Computed values

| Crystal | Functional | Remark | Result |
|---|---|---|---|
| ScPt$_{3}$(100) (Pm-3m)/RbCaF$_{3}$(100) (Pm-3m) junction | r²SCAN+rVV10 | this method failed a lab check: work of separation | interfacial work of separation 0.927 J/m² |
| Li$_{2}$O(111) (Fm-3m)/SrTiO$_{3}$(100) (Pm-3m) junction | r²SCAN+rVV10 | - | interfacial work of separation 1.64 J/m²; closest atomic contact across the interface 1.85 Å; dipole potential step across the interface -2.02 eV |
| ZnSe(110) (F-43m)/CaO(100) (Fm-3m) junction | r²SCAN+rVV10 | - | interfacial work of separation 0.440 J/m²; closest atomic contact across the interface 1.96 Å; dipole potential step across the interface 1.51 eV |
| Zr(10-11) (P6$_{3}$/mmc)/PbSe(100) (Fm-3m) junction | r²SCAN+rVV10 | this method failed a lab check: work of separation | interfacial work of separation 2.59 J/m² |
| AlO$_{2}$H(100) (Pnma)/InP(100) (F-43m) junction, coincidence cell 2 | r²SCAN+rVV10 | - | interfacial work of separation 0.601 J/m²; closest atomic contact across the interface 2.29 Å; dipole potential step across the interface -0.989 eV |
| ZrO$_{2}$(110) (Fm-3m)/Mg$_{3}$P$_{2}$O$_{8}$(011) (P2$_{1}$/c) junction | r²SCAN+rVV10 | - | interfacial work of separation 1.27 J/m²; closest atomic contact across the interface 1.95 Å; dipole potential step across the interface -1.59 eV |
| GaSe(0001) (P-6m2)/CaUO$_{4}$(01-12) (R-3m) junction | r²SCAN+rVV10 | - | interfacial work of separation 0.424 J/m²; closest atomic contact across the interface 3.21 Å; dipole potential step across the interface -0.393 eV |
| Ir(110) (Fm-3m)/HgIn(11-20) (R-3m) junction, coincidence cell 4 | r²SCAN+rVV10 | - | interfacial work of separation 3.49 J/m²; closest atomic contact across the interface 2.67 Å; ΔΦ (Ir relative to HgIn) 0.911 eV |
| R-3c GaBO3(10-11) on P42/mnm SnO2(100) | r²SCAN+rVV10 | - | interfacial work of separation 0.994 J/m²; closest atomic contact across the interface 1.82 Å; dipole potential step across the interface -0.551 eV |
| Au(111) (Fm-3m)/LiOH(001) (P4/nmm) junction | r²SCAN+rVV10 | this method failed a lab check: work of separation | interfacial work of separation 0.394 J/m² |
| YB$_{2}$(11-20) (P6/mmm)/AlF$_{3}$(11-20) (R-3c) junction, coincidence cell 4 | r²SCAN+rVV10 | this method failed a lab check: work of separation | interfacial work of separation 0.860 J/m² |
| Cs$_{2}$HgO$_{2}$(001) (I4/mmm)/BaHCl(001) (P4/nmm) junction, coincidence cell 2 | r²SCAN+rVV10 | - | interfacial work of separation 0.159 J/m²; closest atomic contact across the interface 3.51 Å; dipole potential step across the interface -0.518 eV |